Computed values

DFT-PBEsol predicts that AsB$_{5}$N$_{4}$ in I$\bar{4}$, #82 (remark: doubtful) has an electron effective mass m* of 0.34 m₀. DFT-PBEsol predicts that AlAsB$_{3}$N$_{3}$ in Cm, #8 (remark: without LO-TO splitting) has a highest optical phonon frequency at Γ of 984 cm^-1.